formula	case	functional	remark	result
InGaZnO4 in a low-density amorphous state at 4.75 g/cm³	O atom (neighbours Ga at 1.96 Å (which has 4 O), In at 2.19 Å (5 O), In at 2.21 Å (5 O), In at 2.25 Å (5 O); 2.71 Å from the defect) at an O vacancy (charge +2; the missing O was bonded to 2 In, 1 Ga and 1 Zn; nearest metals Ga at 2.1 Å, In at 2.2 Å, In at 2.7 Å, Zn at 2.9 Å and Ga at 3.1 Å)	LAK with a full core hole on r2SCAN geometries	such values missed their lab check; a learned potential made the glass; includes a lasting rearrangement of the glass	oxygen K-edge absorption threshold shift ΔE relative to the same atom in the absence of the defect 0.12 eV; O K-edge NEXAFS centroid shift referenced to the same atom without the defect 0.01 eV
In-Ga-O in the amorphous phase (In:Ga at. ratio 1:1)	O atom (of a hydroxyl; neighbours Ga at 1.89 Å (which has 4 O), In at 2.16 Å (5 O), In at 2.61 Å (6 O); H at 1.040 Å; 1.04 Å from the defect) at interstitial H (charge +1; as a hydroxyl; nearest metals Ga at 2.4 Å, Ga at 2.7 Å, In at 2.8 Å, In at 2.8 Å and In at 2.8 Å)	r2SCAN with a full core hole	such values missed their lab check; a learned potential made the glass	oxygen K-edge absorption threshold shift ΔE relative to the same atom in the absence of the defect 1.65 eV; O K-edge NEXAFS centroid shift referenced to the same atom without the defect 1.22 eV
In-Zn-O in the amorphous phase (In:Zn at. ratio 1:2)	O atom (neighbours Zn at 2.03 Å (which has 5 O), In at 2.09 Å (3 O), In at 2.11 Å (5 O), Zn at 2.14 Å (4 O); 2.93 Å from the defect) at an O vacancy (charge 0; the missing O was bonded to 3 In and 1 Zn; nearest metals In at 1.2 Å, Zn at 2.1 Å, In at 2.3 Å, In at 3.1 Å and In at 3.2 Å)	r2SCAN with half a core hole	such values missed their lab check; a learned potential made the glass; the structure isn't a minimum in HSE06	oxygen K-edge absorption threshold shift ΔE relative to the same atom in the absence of the defect -0.61 eV; O K-edge NEXAFS centroid shift referenced to the same atom without the defect 0.06 eV
In-Ga-Zn oxide (amorphous, 3:1:1 metal atomic ratio)	O atom (neighbours Zn at 1.89 Å (which has 4 O), In at 2.19 Å (6 O), In at 2.21 Å (5 O), In at 2.27 Å (5 O); 3.0 Å from the defect) at an O vacancy (charge 0; the missing O was bonded to 3 In and 1 Zn; nearest metals In at 2.0 Å, In at 2.1 Å, Zn at 2.5 Å, In at 2.7 Å and Zn at 2.9 Å)	LAK with a full core hole on r2SCAN geometries	such values missed their lab check; a learned potential made the glass; it may ionize in a larger cell	oxygen K-edge absorption threshold shift ΔE relative to the same atom in the absence of the defect -0.84 eV; O K-edge NEXAFS centroid shift referenced to the same atom without the defect 0.04 eV
In-Zn-O in the amorphous phase (In:Zn at. ratio 1:5)	O atom (of a hydroxyl; neighbours Zn at 1.99 Å (which has 5 O), Zn at 2.03 Å (4 O), Zn at 2.15 Å (5 O); H at 0.967 Å; 0.97 Å from the defect) at interstitial H (charge +1; as a hydroxyl; nearest metals Zn at 2.2 Å, Zn at 2.3 Å, Zn at 2.5 Å, Zn at 2.8 Å and Zn at 2.9 Å)	r2SCAN with a full core hole	such values missed their lab check; a learned potential made the glass	oxygen K-edge absorption threshold shift ΔE relative to the same atom in the absence of the defect 0.64 eV; O K-edge NEXAFS centroid shift referenced to the same atom without the defect 0.78 eV
amorphous Ga-Zn oxide (Ga:Zn = 2:1)	O atom (neighbours Ga at 1.86 Å (which has 4 O), Ga at 1.87 Å (4 O), Zn at 1.98 Å (4 O); 2.4 Å from the defect) at an O vacancy (charge +2; the missing O was bonded to 2 Ga and 1 Zn; nearest metals Zn at 1.7 Å, Ga at 2.2 Å, Ga at 2.6 Å, Ga at 3.1 Å and Zn at 3.1 Å)	LAK with a full core hole on r2SCAN geometries	such values missed their lab check; a learned potential made the glass; includes a lasting rearrangement of the glass	oxygen K-edge absorption threshold shift ΔE relative to the same atom in the absence of the defect 0.31 eV; O K-edge NEXAFS centroid shift referenced to the same atom without the defect -0.47 eV
amorphous In-Ga oxide (In:Ga = 1:5)	O atom (neighbours Ga at 1.88 Å (which has 4 O), Ga at 1.90 Å (4 O), Ga at 1.93 Å (4 O); 3.81 Å from the defect) at an O vacancy (charge +2; the missing O was bonded to 3 Ga; nearest metals Ga at 1.7 Å, Ga at 2.1 Å, Ga at 2.2 Å, Ga at 2.5 Å and Ga at 3.3 Å)	r2SCAN with half a core hole	such values missed their lab check; a learned potential made the glass	oxygen K-edge absorption threshold shift ΔE relative to the same atom in the absence of the defect 0.60 eV; O K-edge NEXAFS centroid shift referenced to the same atom without the defect -0.13 eV
amorphous In2O3	O atom (neighbours In at 2.05 Å (which has 4 O), In at 2.09 Å (5 O), In at 2.10 Å (6 O); 2.91 Å from the defect) at an O vacancy (charge 0; the missing O was bonded to 4 In; nearest metals In at 1.9 Å, In at 2.1 Å, In at 2.3 Å, In at 2.8 Å and In at 3.9 Å)	r2SCAN with half a core hole	such values missed their lab check; a learned potential made the glass; the structure isn't a minimum in HSE06; it may ionize in a larger cell	oxygen K-edge absorption threshold shift ΔE relative to the same atom in the absence of the defect -0.60 eV; O K-edge NEXAFS centroid shift referenced to the same atom without the defect -0.23 eV
amorphous In-Zn oxide (In:Zn = 5:1)	O atom (neighbours In at 2.08 Å (which has 5 O), In at 2.12 Å (5 O), In at 2.24 Å (6 O), In at 2.27 Å (6 O); 3.43 Å from the defect) at an O vacancy (charge +2; the missing O was bonded to 4 In; nearest metals In at 2.3 Å, In at 2.5 Å, In at 2.6 Å, In at 2.7 Å and Zn at 3.2 Å)	r2SCAN with half a core hole	such values missed their lab check; a learned potential made the glass	oxygen K-edge absorption threshold shift ΔE relative to the same atom in the absence of the defect -0.36 eV; O K-edge NEXAFS centroid shift referenced to the same atom without the defect 0.49 eV
In-Ga-Zn oxide (amorphous, 2:3:1 metal atomic ratio)	O atom (neighbours Ga at 1.85 Å (which has 4 O), Ga at 1.91 Å (4 O), In at 2.29 Å (5 O); 1.82 Å from the defect) at an O vacancy (charge +2; the missing O was bonded to 1 In, 2 Ga and 1 Zn; nearest metals Ga at 1.9 Å, Ga at 2.2 Å, Zn at 2.3 Å, In at 2.7 Å and Ga at 3.0 Å)	r2SCAN with half a core hole	such values missed their lab check; a learned potential made the glass	oxygen K-edge absorption threshold shift ΔE relative to the same atom in the absence of the defect -0.09 eV; O K-edge NEXAFS centroid shift referenced to the same atom without the defect -0.14 eV
amorphous Ga-Zn oxide (Ga:Zn = 5:1)	O atom (neighbours Ga at 1.81 Å (which has 4 O), Ga at 1.82 Å (4 O), Zn at 2.07 Å (4 O); 3.41 Å from the defect) at an O vacancy (charge 0; the missing O was bonded to 2 Ga and 1 Zn; nearest metals Ga at 1.2 Å, Ga at 1.6 Å, Zn at 2.5 Å, Ga at 3.1 Å and Ga at 3.3 Å)	r2SCAN with a full core hole	such values missed their lab check; a learned potential made the glass	oxygen K-edge absorption threshold shift ΔE relative to the same atom in the absence of the defect -0.36 eV; O K-edge NEXAFS centroid shift referenced to the same atom without the defect 0.22 eV
In-Ga-Zn oxide (amorphous, 1:3:2 metal atomic ratio)	hydroxyl's O at interstitial H (charge +1)	r2SCAN with a full core hole	such values missed their lab check; a learned potential made the glass; some sites include a lasting rearrangement of the glass	chemical shift of the O K absorption edge onset relative to the same atom with no defect (top of the range over 35 sites) 2.39 eV; SD (1σ) of the shift in O K-edge XANES onset energy over 35 sites 0.35 eV; shift of the O K-edge absorption onset relative to the same atom without the defect, mean over the 3 sites bonded to 2 Ga 1.88 eV; O K-edge XANES onset energy shift with respect to the same atom in the defect-free host, averaged over the 5 sites where the absorber is bonded to 1 Ga and 1 Zn 1.65 eV; O K-edge XANES onset energy shift with respect to the same atom in the defect-free host, averaged over the 3 sites where the absorber is bonded to 1 Ga and 2 Zn 1.93 eV; O K-edge XANES onset energy shift with respect to the same atom in the defect-free host, averaged over the 6 sites where the absorber is bonded to 1 In and 1 Ga 1.90 eV